Computed values

gas-phase reaction Nb(OiPr)5 → Nb(OH)(OiPr)4 + propene by r²SCAN-D4//PBE0-D3(BJ) (remark: not checked against measurements) → ΔH‡_298K for a single step 209.6 kJ/mol
Si(111), with one H on each top Si atom, N atom (in C9H24HfN3; bonded to 2 C and Hf; one of 3 alike) of the adsorbed product of the step Si-H* + Hf(NEtMe)4 → Si-Hf(NEtMe)3* + HNEtMe, coverage 0.87 per nm² by PBEsol ΔSCF on r²SCAN+rVV10 geometries (remark: its lab check passed, but had no case like this; the product may have lower forms) → N 1s XPS binding energy referred to the vacuum level of the surface before adsorption and calibrated to a single measured peak 403.14 eV
a-InGaZnO (In:Ga:Zn = 1:1:2), In atom (neighbours O at 2.06, 2.07, 2.10, 2.15 and 2.16 Å; nearest metal Zn at 3.00 Å; 4.77 Å from the defect) at an O vacancy (charge +1; the missing O was bonded to 1 In and 2 Ga; nearest metals Ga at 1.8 Å, In at 2.3 Å, Ga at 3.0 Å, Zn at 3.1 Å and Ga at 3.4 Å) by r²SCAN (remark: not checked against measurements; a learned potential made the glass; it may ionize in a larger cell; this method's Ga and In couplings were 30 to 70% too small in two measured radicals; the isotropic part lacks core polarization; this form is never the stable one in HSE06) → isotropic ¹¹⁵In HFCC 361 MHz, principal value of A(¹¹⁵In) with the smallest magnitude 354 MHz, ¹¹⁵In HFCC (intermediate-magnitude principal component) 356 MHz, principal value of A(¹¹⁵In) with the largest magnitude 374 MHz
0.25 ML O(hcp)/Ru(0001)-(2×2), Cl atom (in Cl4Si2; bonded to Si; one of 2 alike) of reacted Si2Cl6 (split into Cl4Si2 (on O and Ru) and 2 × Cl (on Ru)), at a coverage of 0.99/nm² by r²SCAN ΔSCF on r²SCAN+rVV10 geometries (remark: its lab check passed, but had no case like this; other products may be lower) → Cl 2p3/2 XPS peak position on a Fermi-referenced binding-energy scale calibrated with one measured line 198.73 eV